First-principles data

Calculations on C incorporated on the O sublattice (C$_\text{O}$) in monoclinic hafnium(IV) oxide (P2$_{1}$/c, No. 14) (on O bonded to 3 Hf at 2.08 Å on average, magnetization 0 μB per cell at charge +4 and 1 μB per cell at charge +3, not the lowest-energy form at charge +4) with DD-r2SCAN (remark: it has rearranged away from the named sites; such barriers missed their lab check, and real ones can be far lower) yield a nonradiative electron capture barrier in the Marcus approximation, charge state +4 before capture of 1.00 eV.

With r2SCAN + T-matrix and Boltzmann transport, we obtain for O in an interstitial position (O$_\text{i}$) in aluminium arsenide (AlAs) (charge-neutral) (remark: this method missed its lab check; rough, as an atom is too loosely held to be harmonic) a κ$_{L}$ at 300 K with 1 × 10¹⁷ defects/cm³ of 100 W/mK, a phonon thermal conductivity at 300 K and a defect density of 1 × 10¹⁸ cm⁻³ of 98.3 W/mK, a κ$_{lat}$(300 K) at a defect concentration of 1×10¹⁹ cm⁻³ of 84.0 W/mK, a lattice thermal conductivity κ$_{L}$ (300 K, 1e20 defects/cm³) of 45.0 W/mK and a k$_{L}$ (300 K, defect conc. 1e21 cm⁻³) of 16.6 W/mK.

With r2SCAN+rVV10, we obtain for a short-circuited metal-ferroelectric-metal capacitor of P4mm BaTiO$_{3}$(001) with MoO$_{2}$-terminated SrMoO$_{3}$(001) as the metal (17 cation planes thick, ending in BaO, cubic perovskite SrMoO3 strained to fit the film, abrupt single-domain model, planes counted from the interface that the polarization points away from) (remark: not checked against measurements) a LDOS at E$_{F}$ (cation plane 7) of 0.00021 per eV per cation, a LDOS at E$_{F}$ (cation plane 8) of 0.026 per eV per cation, a LDOS at E$_{F}$ (cation plane 9) of 0.00073 per eV per cation, a LDOS at E$_{F}$ (cation plane 10) of 0.091 per eV per cation, a LDOS at E$_{F}$ (cation plane 11) of 0.0019 per eV per cation and a LDOS at E$_{F}$ (cation plane 12) of 0.21 per eV per cation.

Calculations on P incorporated on the O sublattice (P$_\text{O}$) in c-diindium trioxide (spin state with total moment 1 μB for defect charge +4 and 0 μB for defect charge +3) with HISS (remark: it has rearranged away from the named sites; one charge is never the lowest (negative U); one vibration describes it poorly; from an extrapolated curve; such barriers missed their lab check, and real ones can be far lower) yield a classical activation energy for electron capture at charge +4, from the CC diagram of 0.30 eV.